Computed values

We ran DFT-r2SCAN on YTiGe (yttrium titanium germanide) [P4/nmm, No. 129] and found that its mean Bader basin volume (Y) is 17.4 Å³, its mean Bader basin volume (Ti) is 14.6 Å³ and its mean Bader basin volume (Ge) is 31.3 Å³.